compound	space group	theory	maximum ρλ over the transport axes [×10⁻¹⁶ Ω m²]
Nb5Mo4Pt	P4/mmm	r²SCAN	14.9
Y2HfNbN4	P2/m	r²SCAN	15.2
Ca2ScAlO	P4/mmm	r²SCAN	110
ZrPdCuAl	P-6m2	r²SCAN	23.2